Calculated properties

When an O atom (bonded to 1 In, 1 Ga and 1 Zn; 2.84 Å from the defect) at interstitial H (charge -1; as a hydroxyl; nearest metals Zn at 2.5 Å, In at 2.5 Å, In at 2.6 Å, Zn at 2.6 Å and In at 3.6 Å) in low-density non-crystalline InGaZnO4 (mass density 5.24 g/cm³) is calculated with DFT-r2SCAN (remark: not checked against measurements; a learned potential made the glass; metals trap two of the electrons, and in HSE06 such forms are almost never as stable as charge +1; includes a lasting rearrangement of the glass; without the cell's charged background, about 0.2 eV higher per unit of positive charge; with the core hole its sign may differ), the initial-state chemical shift of the O 1s binding energy from its mean in the defect-free film is -0.20 eV and the O 1s BE shift (initial state only, same atom, defective minus pristine) is 0.16 eV.